Simulation summary

We ran PBEsol on Fe2CoGe (space group F-43m) and found that its average phonon-limited current spin polarization is 71 %, its largest phonon-limited transport spin polarisation along any direction is 71 %, its magnitude of the mean phonon-limited current spin polarization is 71 % and its e-ph-limited resistivity at 300 K, minimised over current direction is 12.67 μΩ cm. When Mn$_{3}$Co$_{4}$Ge (space group I4/mmm) is calculated with PBEsol, the average phonon-limited current spin polarization is 100 %, the largest phonon-limited transport spin polarisation along any direction is 100 %, the magnitude of the mean phonon-limited current spin polarization is 100 % and the e-ph-limited resistivity at 300 K, minimised over current direction is 40.81 μΩ cm.